crystal, space group, system, theory, electron effective mass [m_0]
monoclinic AlGaS2, Cm, on the lattice of AlGaSe2, r²SCAN+D3(BJ), 0.27